[MACE-MPA-0 (machine-learned potential)] orthorhombic KCNS, (010)-oriented surface, 13.1 Å thick film: surface formation energy = 0.20 J m⁻²